Calculated properties

[r2SCAN+rVV10] tetragonal (P42/nmc) HfO2 with Co on 3.12% of the cation sites and compensating vacancies on 1.56% of the O sites, stress-free, one quasi-random Hf31CoO63 cell: average QTAIM atomic charge of Co = 1.36 e, average QTAIM atomic charge of Hf = 2.74 e, average QTAIM atomic charge of O = -1.37 e